{"formula": "low-density a-InGaZnO4 (ρ = 4.75 g/cm³)", "case": "Zn atom (bonded to 3 O and 1 H; to 4 O without the defect; 1.79 Å from the defect) at an O vacancy holding one H (charge +1; as H on metal; the missing O was bonded to 1 In, 1 Ga and 1 Zn; nearest metals Zn at 1.8 Å, Ga at 2.2 Å, In at 2.2 Å, Ga at 3.2 Å and Zn at 3.7 Å)", "xc": "LAK on r2SCAN geometries", "remark": "such values missed their lab check; a learned potential made the glass", "⁶⁷Zn NMR quadrupolar coupling parameter C_Q [MHz]": 25.9}